Compound, System, Theory, Remark, QCC C_Q for In-115 [MHz]
reduced-density amorphous InGaZnO4 (ρ = 5.53 g cm⁻³), "In atom (bonded to 4 O and 1 H; to 5 O without the defect; 2.18 Å from the defect) at an O vacancy holding one H (charge +1; as H on metal; the missing O was bonded to 1 In and 2 Ga; nearest metals Ga at 1.8 Å, Ga at 1.8 Å, In at 2.2 Å, Zn at 3.4 Å and In at 3.4 Å)", LAK on r2SCAN geometries, "such values missed their lab check, which had only other elements; a learned potential made the glass", 375